DFT results

When NbZr3N4 (Pmmm, no. 47) is calculated with PET-MAD-S 1.6 (machine-learned potential), the ΔHf is -1.76 eV atom⁻¹.
We ran PET-MAD-S 1.6 (machine-learned potential) on BaSnZnSb2 (Cmc21, no. 36) and found that its cell volume per atom is 31.2 Å³/atom.
When ScInAl2N4 (P2/m, no. 10) (-1% isotropic strain within the (001) plane) is calculated with MACE-MPA-0 (machine-learned potential), the cell volume per atom is 10.2 Å³/atom.
We ran PET-MAD-S 1.6 (machine-learned potential) on zinc-blende beryllium sulphide ((110) in-plane biaxial strain of +2%, no out-of-plane cell relaxation) and found that its strain energy Es is 8.463 meV atom⁻¹ and its avg. in-plane stress (+ = tension) is 4.461 GPa.
When Pd2CuAs (Fm-3m, no. 225) is calculated with DFT (PBEsol), the ΔHf is -0.22 eV atom⁻¹.
We ran rev-vdW-DF2 on Li2ZnSiSe2S2 (C2, no. 5) and found that its hole conductivity effective mass (directional harmonic mean) is 0.916 m_0.
When TaZrSi (I4/mmm, no. 139) is calculated with r2SCAN+rVV10, the cell volume per atom is 17.5 Å³/atom.
When cobalt digermanide (Pnnm, no. 58) is calculated with PET-OMat-S (machine-learned potential), the cell volume per atom is 15.4 Å³/atom.
When CaHg (Cmcm, no. 63) is calculated with r2SCAN+SOC, the cell volume per atom is 27.6 Å³/atom.
Experimentally, unstrained CaSiO3 (pseudowollastonite, C2/c) has a refractive index of 1.611 (at 589 nm). When two-layer pseudowollastonite (calcium metasilicate) (uniaxial [001] strain of +2.4%, laterally clamped) is calculated with DFT (PBEsol), the frequency of the lowest Γ-point optical mode (negative values denote imaginary frequencies) is 58.49 cm⁻¹, the mean electronic dielectric constant ε∞ is 2.894 and the zero-frequency electronic refractive index (directional average) is 1.701.
We ran DFT (PBEsol) on V2PtC (R3m) and found that its mean density of states in a window of roughly ±0.2 eV centred on EF is 0.697 states/eV per atom, its mean Fermi velocity ⟨vF⟩ is 3.098 10⁵ m/s, its modulus of rigidity (Hill average) is 127.8 GPa, its Young's modulus (Voigt–Reuss–Hill average) is 330.2 GPa, its elastic constant C11 is 430.1 GPa and its elastic constant C12 is 169.0 GPa.
When ZrMoN2 (P-6m2, no. 187) is calculated with DFT-LDA, the cell volume per atom is 10.5 Å³/atom.
We ran r2SCAN+rVV10 on FeRuSi2 (P4/mmm, no. 123) (remark: doubtful: the average over energy may be far from the value at the Fermi level itself, and can even change the other way) and found that its mean density of states in a window of roughly ±0.4 eV centred on EF is 0.222 states/eV per atom.
We ran GW (G0W0@r2SCAN) on Mg2OS (Cm) and found that its calculated Eg is 4.30 eV.
We ran r2SCAN+D4 on Mg2InPN4 (Pmn21) and found that its cell volume per atom is 11.8 Å³/atom.
We ran r2SCAN meta-GGA on NaBrF2 (P63/mmc) (remark: without LO-TO splitting) and found that its maximum zone-center phonon frequency (no LO-TO splitting) is 519 cm⁻¹.